| Crystal | System | Functional | Remark | Result |
|---|---|---|---|---|
| Cl:Si0.5Ge0.5(100)-(2×1) with both atoms of every dimer singly Cl-terminated | surface Ge atom (bonded to 3 Si, and to C of the adsorbate; 2.0 Å below the adsorbate-free surface's top heavy atom) beside reacted GaMe3 (split into C2H6ClGa (with Cl from the slab, on Cl) and CH3 (on Ge)), coverage 0.82 × 10¹⁴ cm⁻² | HSE06 ΔSCF on r2SCAN+rVV10 geometries | its lab check passed, but had no case like this; one random arrangement of the alloy; a 3p hole stands in for the 3d one; other products may be lower | binding energy E_b of the germanium 3d5/2 level with respect to the vacuum level of the surface without adsorbates (calibrated to one measured line) 35.16 eV; ΔE_B(Ge 3d5/2) relative to the substrate line 0.05 eV |
| bare Ge(100) p(2×2) surface with tilted dimers | surface Ge atom (bonded to 3 Ge, and to C of the adsorbate; 0.7 Å below the adsorbate-free surface's top heavy atom) beside intact adsorbed CO, coverage 0.78 × 10¹⁴ cm⁻² | r2SCAN ΔSCF on r2SCAN+rVV10 geometries | a 3p hole stands in for the 3d one | binding energy E_b of the germanium 3d5/2 level with respect to the vacuum level of the surface without adsorbates (calibrated to one measured line) 34.32 eV; ΔE_B(Ge 3d5/2) relative to the substrate line 0.52 eV; initial-state contribution to the Ge 3d5/2 core-level shift relative to the substrate peak 0.29 eV; Ge 3d5/2 final-state shift vs. the substrate line 0.23 eV |
| amorphous HfO2 with 6.7 OH per nm² | Ge atom (bonded to 4 Cl, and to 2 O of the surface) of intact adsorbed GeCl4, coverage 0.84 per nm² | HSE06 ΔSCF on r2SCAN+rVV10 geometries | its lab check passed, but had no case like this; one small patch, and a learned potential made the glass; a 3p hole stands in for the 3d one; at best metastable, as a reacted form is lower | binding energy E_b of the germanium 3d5/2 level with respect to the vacuum level of the surface without adsorbates (calibrated to one measured line) 36.68 eV |